Calculated properties

Within r2SCAN+rVV10, monoclinic C20H14F2N2 (space group P21/c, no. 14) is found to have a me* of 1.90 mₑ.
trigonal Mn2TlCs3Cl8 (space group P-3m1, no. 164) was studied in r2SCAN+U+rVV10, where its me* equals 3.80 mₑ.